DFT results

| crystal | system | method | lowest optical-branch frequency at the BZ center (negative for an imaginary mode) [1/cm] |
|---|---|---|---|
| rock-salt indium nitride | +1.6% strain along [001], no Poisson relaxation | GFN1-xTB (tight binding) | 218.9 |